BaFeON (Cmcm, No. 63) was studied in r2SCAN+rVV10, where its E_form equals -1.47 eV/atom.

TlGa2F7 (C2/m, No. 12) was studied in r2SCAN+rVV10, where its E_form equals -2.75 eV/atom.

B3O4F (P21, No. 4) was studied in r2SCAN meta-GGA, where its E_form equals -2.60 eV/atom.

CoIrP (Pnma) was studied in r2SCAN meta-GGA, where its E_form equals -0.32 eV/atom.